First-principles data

crystal & space group & case & theory & remark & heat of formation [eV atom⁻¹] & lab value \\
\hline
iridium silver antimonide Ir$_3$Ag$_3$Sb$_2$ & P4mm, tetragonal & - & PBE & doubtful: it includes the strain energy of another functional's geometry & 0.20 & - \\
TiWCo3Al3 & R-3m & - & SCAN & doubtful: it includes the strain energy of another functional's geometry & -0.20 & - \\
tin germanide SnGe$_2$ & I4/mmm, tetragonal & - & PBEsol & - & 0.17 & - \\
Mg3Zn2S5 & I4/mmm & - & LDA & - & -1.26 & - \\
intermetallic CoAg & P-6m2, hexagonal & - & PBE & - & 0.45 & - \\
yttrium lead tin oxide Y$_2$PbSnO$_6$ & R32, rhombohedral & - & PBE & doubtful: it includes the strain energy of another functional's geometry & -2.21 & - \\
CdSnSbBi & R3m, rhombohedral & - & PET-OMAD-S (machine-learned potential) & - & 0.05 & - \\
ordered AgCl$_{0.5}$Br$_{0.5}$ & Imma, orthorhombic & - & PET-MAD-S 1.6 (machine-learned potential) & - & -0.58 & - \\
PbGeO2 & Cm & - & vdW-DF-cx & - & -1.21 & - \\
SrHfO2F2 & R3m & - & PBEsol & doubtful: it includes the strain energy of another functional's geometry & -3.60 & - \\
chalcopyrite AgInSe2 & I-42d & - & PBEsol & - & -0.37 & formation enthalpy -241.8 kJ/mol \\
Ga$_3$NPAs & Imm2, orthorhombic & - & PBEsol+D3(BJ) & - & -0.27 & - \\
ordered CuSe$_{0.5}$Te$_{0.5}$ & - & two-dimensional structure & PBEsol & - & -0.04 & - \\
intermetallic AgCuRu$_2$ & Pmmm, orthorhombic & - & PBEsol & - & 0.54 & - \\
TaLa$_2$PO$_8$ & Cm, monoclinic & - & r2SCAN & doubtful: it includes the strain energy of another functional's geometry & -3.15 & - \\
lead cadmium telluride PbCdTe$_2$ & R3m, rhombohedral & - & r2SCAN & doubtful: it includes the strain energy of another functional's geometry & -0.41 & - \\